First-principles data

1. a-InGaZnO<sub>4</sub> at a low density of 5.53 g/cm³, Zn atom (bonded to 4 O; 2.87 Å from the defect) at interstitial H (charge -1; as H on metal; nearest metals Ga at 1.6 Å, In at 2.5 Å, In at 2.5 Å, Zn at 2.6 Å and Ga at 2.6 Å): DFT-r2SCAN (remark: not checked against measurements; a learned potential made the glass; usually not the lowest form at this charge; without the cell's charged background, about 0.2 eV higher per unit of positive charge; with the core hole its sign may differ) initial-state Zn 1s binding energy relative to the average for zinc in the defect-free film 0.13 eV, initial-state Zn 1s core-level shift (CLS) from the same atom's binding energy in the pristine structure 0.10 eV